Computed values

When CdLa2PbO6 [R3] is calculated with r2SCAN, the density is 7.515 g/cm³, the mean distance to the nearest neighbour is 2.230 Å, the lattice constant a is 5.974 Å, the lattice constant c is 14.87 Å and the mean distance from the La site to its 3 nearest neighbours is 2.383 Å. When Ru2Cu3 [I4/mmm] is calculated with r2SCAN, the density is 10.47 g/cm³, the mean distance to the nearest neighbour is 2.540 Å, the lattice constant a is 2.540 Å, the lattice constant c is 19.30 Å and the mean distance from the Cu site to its 14 nearest neighbours is 2.738 Å.